Calculated properties

Formula & Space group & Theory & Remark & Result \\
\hline
ordered Mg$_{0.25}$Cd$_{0.5}$Hg$_{0.25}$Te & I$\bar{4}$2m & GLLB-SC & - & hole effective mass m$_h$* harmonically averaged over directions 0.238 m0 \\
ordered Ba$_{0.5}$Sr$_{0.5}$Nb$_2$O$_6$ & P2/m & DFT (PBEsol) & doubtful & hole effective mass m$_h$* harmonically averaged over directions 1.739 m0 \\
Ca2AuP & Fm-3m & SOGGA11 & - & hole effective mass m$_h$* harmonically averaged over directions 0.095 m0; Hill shear modulus 29.58 GPa; Hill-averaged Young's modulus 73.44 GPa; elastic stiffness coefficient c$_{11}$ 111.3 GPa; elastic stiffness coefficient c$_{12}$ 15.34 GPa \\
K$_2$CaMgAs$_2$ & P$\bar{4}$m2 & HSE06 hybrid DFT & doubtful & hole effective mass m$_h$* harmonically averaged over directions 1.621 m0 \\
SrHfP$_2$O$_8$ & P$\bar{3}$ & r2SCAN meta-GGA & - & hole effective mass m$_h$* harmonically averaged over directions 2.165 m0 \\
NaK$_2$I$_3$ & P$\bar{3}$m1 & vdW-DF & - & hole effective mass m$_h$* harmonically averaged over directions 1.148 m0 \\
ordered Cs$_{1.5}$K$_{0.5}$PtH$_2$ & P$\bar{4}$m2 & DFT (PBEsol) & - & hole effective mass m$_h$* harmonically averaged over directions 3.819 m0; elastic stiffness coefficient c$_{11}$ 31.70 GPa; elastic stiffness coefficient c$_{12}$ 12.37 GPa; elastic stiffness coefficient c$_{13}$ 7.24 GPa; elastic stiffness coefficient c$_{33}$ 16.92 GPa \\
SrTaNO$_2$ & P4mm & DFT-LDA & - & hole effective mass m$_h$* harmonically averaged over directions 0.544 m0 \\
CsCuC$_2$ & P4/mmm & SG4 & doubtful & hole effective mass m$_h$* harmonically averaged over directions 0.956 m0 \\
BaMg$_3$S$_4$ & P6$_3$/mmc & DFT (PBEsol) & - & hole effective mass m$_h$* harmonically averaged over directions 0.436 m0; Hill shear modulus 39.12 GPa; Hill-averaged Young's modulus 98.01 GPa; elastic stiffness coefficient c$_{11}$ 110.0 GPa; elastic stiffness coefficient c$_{12}$ 42.50 GPa \\
CsIrS2 & R-3m & DFT (PBEsol) & - & hole effective mass m$_h$* harmonically averaged over directions 0.717 m0; Hill shear modulus 45.34 GPa; Hill-averaged Young's modulus 113.9 GPa; elastic stiffness coefficient c$_{11}$ 178.1 GPa; elastic stiffness coefficient c$_{12}$ 51.19 GPa \\
ordered Sr$_{0.5}$Ca$_{0.5}$SO$_4$ & P$\bar{3}$m1 & r2SCAN meta-GGA & doubtful & hole effective mass m$_h$* harmonically averaged over directions 2.817 m0 \\